DFT results

1. 4H-carborundum, gallium–oxygen defect pair (Ga_Si–O_i), 4H, Si(k) site, q = 0, S = 1/2, approx. Cs symmetry: r²SCAN on HSE06 geometries net spin on all the C atoms 0.84 electrons, net spin on all the Ga atoms 0.01 electrons, net spin on all the O atoms 0.10 electrons, net spin on all the Si atoms 0.06 electrons